Computed values

Calculations on P42/nmc tetragonal HfO2, Y on 6.25% of cation sites, compensating O vacancies on 1.56% of O sites (ε_xx = ε_yy = 0% referred to the polar phase's (001) plane, this phase's own lowest-energy orientation, one SQS realization, Hf30Y2O63) with LDA (remark: not checked against measurements; the tetragonal cell is distorted, and is tetragonal only on average) yield an intermediate pseudocubic lattice parameter of 5.041 Å.